* CHfSeZr (R3m): PBEsol (remark: without LO-TO splitting) highest zone-center phonon 573 cm⁻¹
* SSeSn$_{4}$Te$_{4}$ (P2/m): LDA formation energy -0.3 eV per atom
* NaRb2TlF6 (R-3): DD-r2SCANH calculated band gap 9.0 eV
* Ni$_{7}$Zn (Fm$\bar{3}$m): HSE06 calculated band gap 0.0 eV
* MoTa$_{2}$W (Fm$\bar{3}$m): rMS-RPBEl volume 17 Å³ per atom
* AlCaMgZn (F$\bar{4}$3m), under 4.5 GPa: LDA volume 18 Å³ per atom
* CuMn$_{2}$Pd$_{3}$ (P4/mmm): HSE06 (remark: doubtful: it relaxed to a cell whose proportions differ from the given one's by over 8%) formation energy -0.6 eV per atom
* C$_{3}$Si$_{5}$ (R3m): Tersoff (force field) (remark: without LO-TO splitting) highest zone-center phonon 1173 cm⁻¹
* TiAl5 (R-3c): PET-OMAD-S (machine-learned potential) formation energy -0.2 eV per atom
* MgS$_{2}$Te$_{2}$Zn$_{3}$ (Amm2): r²SCAN hole mass (harmonic mean over directions) 0.362 m_e
* AuInS2 (P42/m): PBEsol static dielectric constant 7
* CSiTi$_{2}$ (P4/mmm), +1% [100] uniaxial strain, lateral dimensions fixed: LDA density of states within about 0.2 eV of the Fermi level 0.210 states/eV per atom, mean Fermi velocity 3.260 10⁵ m/s, energy relative to the unstrained cell 1.217 meV/atom, uniaxial stress, positive in tension 3.026 GPa
* CuInSn (P4/nmm): LDA formation energy 0.0 eV per atom
* CoRbSe$_{2}$ (I$\bar{4}$m2): rev-vdW-DF2+SOC density of states within about 0.2 eV of the Fermi level 0.937 states/eV per atom
* AsGa$_{3}$N$_{3}$Sb (P3m1): SCAN+rVV10 density of states within about 0.2 eV of the Fermi level 0.112 states/eV per atom
* SSeZr (P2$_{1}$/m), -1.5% isotropic strain within the (100) plane: PET-OMAD-S+D3(BJ) (machine-learned potential) energy relative to the unstrained cell 4.333 meV/atom, mean in-plane stress, positive in tension -2.132 GPa